Calculated properties

monoclinic Ti₁₀FeSb₅ [C2], neutral Sb vacancy (next to 2 Fe and 8 Ti), 32-atom cell; r2SCAN+rVV10; density of states within about 0.4 eV of the Fermi energy: 0.954 states/eV per atom; spin polarisation in the vicinity of the Fermi level: -8.87 %; maximum local spin moment: 2.022 μ_B
Pt3Cu4Al [R3m], Mn substituting for Cu (site 4 of 4), 25% Mn; rMS-RPBEl; density of states within about 0.4 eV of the Fermi energy: 0.584 states/eV per atom; spin polarisation in the vicinity of the Fermi level: -0.43 %; cell spin magnetic moment: 4.053 μ_B; maximum local spin moment: 3.680 μ_B
tetragonal Nb₃In [P4/mmm], neutral Nb vacancy (14-fold site), 32-atom cell; DFT-r2SCAN; density of states within about 0.4 eV of the Fermi energy: 0.678 states/eV per atom
trigonal VNbCSn [P3̄m1], neutral C vacancy (next to 6 Nb), 32-atom cell; DFT-r2SCAN; density of states within about 0.4 eV of the Fermi energy: 0.592 states/eV per atom
tetragonal ScZn₂Ga₂ [I4/mmm], substitutional Al impurity at the Ga site, 1 in 10; GAM; density of states within about 0.4 eV of the Fermi energy: 0.287 states/eV per atom
tetragonal titanium trialuminide [I4/mmm]; BLYP; density of states within about 0.4 eV of the Fermi energy: 0.396 states/eV per atom
tetragonal RhPd₂Cu₉ [P4/mmm]; r2SCAN+SOC; density of states within about 0.4 eV of the Fermi energy: 0.549 states/eV per atom
Ta4Cr3 [Cmmm], Nb substituting for Ta (15-fold site), 1 in 16; DFT-HSE06; density of states within about 0.4 eV of the Fermi energy: 0.550 states/eV per atom
tetragonal titanium monotelluride [P4/nmm]; BEEF-vdW; density of states within about 0.4 eV of the Fermi energy: 0.814 states/eV per atom
tetragonal Nb₄Ru₄CN₃ [I4mm]; GAM; density of states within about 0.4 eV of the Fermi energy: 0.713 states/eV per atom; ΔE_mix vs. P4/nmm NbRuN and P4/nmm NbRuC: 6.429 meV/atom
monoclinic Ca₃Cu₃Ga₆Sn₂Si [C2]; DFT-r2SCAN; density of states within about 0.4 eV of the Fermi energy: 0.218 states/eV per atom
B2 rhodium aluminide, substitutional Ru impurity at the Al site, 6.25% Ru; r2SCAN+SOC; density of states within about 0.4 eV of the Fermi energy: 0.368 states/eV per atom; magnitude of the largest atomic orbital magnetic moment: 0.094 μ_B
orthorhombic YPd₄Au₃ [Pmma], substitutional Cd impurity at the Pd site (site 1 of 2), 1 in 16; DFT-PBEsol; density of states within about 0.4 eV of the Fermi energy: 0.347 states/eV per atom
tetragonal CaScSn₆ [P4/mmm], substitutional Nb impurity at the Sc site, 1 in 4; DFT-HSE06; density of states within about 0.4 eV of the Fermi energy: 0.425 states/eV per atom
orthorhombic Ca₂Ni₄Al₃Ga [C222]; DFT (LDA); density of states within about 0.4 eV of the Fermi energy: 0.572 states/eV per atom
La8Ge3Se5 [R-3m], Cl substituting for Se (site 1 of 3), 1 in 10; DFT-r2SCAN; density of states within about 0.4 eV of the Fermi energy: 0.324 states/eV per atom